Calculated properties

[r²SCAN] hcp Mn in P63/mmc (remark: doubtful: it includes the strain energy of another functional's geometry): ΔE (vs. P4132 phase) = 17.92 meV per atom